Calculated properties

[DFT (PBEsol)] Pt1 Te1(10-11) surface [R-3m, No. 166], 6.8 Å thick layer: work function = 4.38 eV
[DFT (PBEsol)] Au3 Cu1 In2, thin (110)-oriented layer, ~8 Å thick, outermost In replaced by Sn: work function = 4.57 eV
[PBEsol+SOC] Br1 Ga2 P1, two-dimensional crystal: work function = 5.33 eV
[vdW-DF-C09] FeB-type manganese monoboride(001) surface [Pnma, No. 62], 6.1 Å thick layer: work function = 4.79 eV
[RPBE] Al, (311) film, about 11 Å thick, with Ag for the outermost Al: work function = 3.83 eV
[DFT (PBE)] Ag2 Ni1 Sn1(100) surface [P4/nmm, No. 129], 6.3 Å thick layer: work function = 4.25 eV
[DFT (LDA)] CuNi3Sn2, (001) film, about 13 Å thick ({001} on the underlying tetragonal axes), with Al for the outermost Sn: work function = 4.39 eV
[DFT (PBE)] Nb4 S1 Se1 Te6, two-dimensional crystal (remark: doubtful): work function = 5.12 eV